Calculations on the (10-1) facet of RbSb2Se4 in P-1, #2 with r2SCAN+rVV10 yield an E_surf of 0.24 J m-2.